Calculated properties

- bare (111)-oriented copper surface, ordered monolayer of the carboxylic acid C3H6O2 (R-COOH → RCOO* + ½ H2, R = ethyl), 5.21 molecules per nm², 2 per cell: optB88-vdW on rev-vdW-DF2 geometries (remark: not checked against measurements) reaction energy per molecule relative to the uncoated surface and gas-phase molecules (negative = favorable) -0.88 eV
- (-111) face of bare monoclinic HfO2, ordered monolayer of the thiol C11H24S (R-SH → RS* + H*, R = undecyl, H* on a surface anion), 2.29 molecules per nm², 1 per cell: optB88-vdW on rev-vdW-DF2 geometries (remark: not checked against measurements) reaction energy per molecule relative to the uncoated surface and gas-phase molecules (negative = favorable) -2.77 eV
- bare α-Al2O3(0001) slab, ordered monolayer of the thiol C11H24S (R-SH → RS* + H*, R = undecyl, H* on a surface anion), 5.11 molecules per nm², 1 per cell: r2SCAN+rVV10 on rev-vdW-DF2 geometries (remark: not checked against measurements) reaction energy per molecule relative to the uncoated surface and gas-phase molecules (negative = favorable) -2.26 eV